BaMgPt in P4/nmm; r2SCAN (remark: metallic, and in good metals electrons carry most of the heat); bulk over shear modulus 2.01; longitudinal sound speed 2.74 km/s; transverse sound speed 1.50 km/s; mean sound speed 1.67 km/s; Debye temperature 166 K; minimum lattice thermal conductivity 0.35 W/(m K)
Eu4Ir in I41/amd; r2SCAN; colour CIELAB (L*) 73; colour CIELAB (a*) 3; colour CIELAB (b*) 0.00; colour CIELAB (C*) 3
AuInS2 in Pccm; r²SCAN+rVV10 shifted to the HSE06 gap; refractive index at 589 nm (along a) 2.57; refractive index at 589 nm (along b) 2.88; refractive index at 589 nm (along c) 2.82
Hf2RhGa3 in Cm; r2SCAN; volume 17 Å³/atom
yavapaiite-type BaSn(PO4)2; r2SCAN; mean Bader charge (Ba) 1.72 e; mean Bader charge (Sn) 2.75 e; mean Bader charge (P) 3.89 e; mean Bader charge (O) -1.53 e
Ho5O4(TeO3)2Cl3 in C2/m; r2SCAN; hole mass (along b) 0.75 m_e; hole mass (normal to the bc plane) 16 m_e
Ba3PdZn in P21/m; r2SCAN; mean Bader charge (Ba) 0.91 e; mean Bader charge (Pd) -1.83 e; mean Bader charge (Zn) -0.91 e
K2NaPbF6 in P21/c; r²SCAN shifted to the HSE06 gap; refractive index at long wavelengths 1.63; electronic permittivity 2.65; refractive index at 589 nm 1.44; birefringence at long wavelengths 0.062; birefringence at 589 nm 0.106; onset of direct absorption at 1 per μm 1.55 eV
Ca2RuP4 in P21/c; r2SCAN; quadrupole coupling size (Ru) 136 MHz; highest NQR line (Ru) 40.5 MHz
ScZrAg2 in P4mm; r2SCAN; mean Bader basin volume (Sc) 12.8 Å³; mean Bader basin volume (Zr) 22.8 Å³; mean Bader basin volume (Ag) 22.1 Å³
TiPdPt6 in P4/mmm; r2SCAN; bulk modulus 254 GPa
C16H20CaO12P2 in P-1; r²SCAN+rVV10; electron mass (along a) 0.87 m_e; electron mass (at 3° from the normal to the ac plane) 2.2 m_e